Computed values

Within r2SCAN, vacancy-ordered double perovskite cesium hexachloromolybdate(IV) is found to have a magnetic moment of 0.22 μB/atom.